First-principles data

When Al on Hf's site next to Ti on Hf's site in monoclinic HfO2 in P21/c (charge 0, spin 1/2, about C1 symmetry, nucleus: Hf with 7 O at 2.02 to 2.26 Å, 2.26 Å from the atom with the most spin) is calculated with hybrid DFT (HSE06) (remark: a lower, rearranged state exists; the isotropic part lacks core polarization), the isotropic ¹⁷⁷Hf hyperfine coupling a is -16.8 MHz and the axial ¹⁷⁷Hf hyperfine coupling b (A∥ = a + 2b) is -0.86 MHz.